HSE06 gives a (100) film of Ca2Ni2Ge (about 9 Å thick (on the ordered crystal's own axes), with Li for the outermost Ca) an E_vac − EF of 3.35 eV.